the surface reaction MoO2(NH)(ads) → MoO2N(ads) + H(ads) on the Mo/N-terminated (001) plane of β-Mo2N was studied in rev-vdW-DF2, where its r(N···H) of the scissile bond in the transition structure equals 1.44 Å, its ν_imag of the transition state (magnitude, slab frozen) equals 1300 cm^-1, its q_Bader(ads) at the TS equals -1.51 e and its zero-point vibrational energy correction to the forward reaction barrier equals -0.18 eV.